First-principles data

fluorinated monoclinic HfO2(-111), with 18.3 F per nm², Al atom (bonded to 2 C and Cl, and to F of the surface) of intact adsorbed AlMe2Cl, coverage 0.76 per nm² by r²SCAN+rVV10 (remark: the surface is metastable, as it has a lower form; a bond of the surface opens) → bond length Al-C 1.93 Å, bond length Al-Cl 2.31 Å, bond length Al-F (to the surface) 1.85 Å, height above the adsorbate-free surface's top heavy atom 1.2 Å